Simulation summary

Formula; Case; Functional; Remark; Mean O-Pt ICOHP (added O bonded to 3 Pt, in an fcc hollow) [eV]; Mean O-Pt bond order ICOBI (added O bonded to 3 Pt, in an fcc hollow)
O/Pt(111) with 5.0 O atoms nm⁻² adsorbed on the originally clean surface; 0.80 nm² supercell; r2SCAN+rVV10; "from a provisional projection; r2SCAN+rVV10's magnetism here may be an artefact"; -3.16; 0.42